First-principles data

We ran scattering in proportion to the density of states in r2SCAN on Hg5O2 in P-1 (temperature: 600, doping: 20) and found that its Seebeck coefficient α with DOS-proportional scattering at an n-type carrier density of 10²⁰ cm⁻³ and 600 K is -46 uV/K and its Seebeck coefficient at 600 K and a hole concentration of 10²⁰ cm⁻³ (scattering rate proportional to the DOS) is -146 uV/K.
We ran Boltzmann transport with scattering in proportion to the density of states (r2SCAN's bands fitted to HSE06's, with spin-orbit coupling) on BiTeI (bismuth tellurium iodide) in Pnma (temperature: 600, bands: hse06, doping: 20) and found that its Seebeck coefficient α with DOS-proportional scattering at an n-type carrier density of 10²⁰ cm⁻³ and 600 K is -147 uV/K and its Seebeck coefficient at 600 K and a hole concentration of 10²⁰ cm⁻³ (scattering rate proportional to the DOS) is 183 uV/K.